Calculated properties

According to hybrid DFT (HSE06), Cl on C's site next to a vacancy of Si in 4H-SiC (space group P63mc) (4H polytype, charge +2, spin 3/2, on the hexagonal site of Si and the quasi-cubic site of C, about Cs symmetry, nucleus: C with 4 Si at 1.88 to 1.89 Å, 2.91 Å from the atom with the most spin, mean of 4 alike) (remark: a state with opposed spins is lower; the ground state is unsure) has an isotropic ¹³C hyperfine coupling constant of 6.18 MHz, a ¹³C anisotropic hyperfine parameter b (A∥ = a + 2b) of 1.64 MHz, a local spin population from Voronoi analysis of 0.044 electrons, an atomic s spin population ρs (PAW sphere) of 0.003 electrons and an integrated p spin density inside the atomic PAW sphere of 0.025 electrons.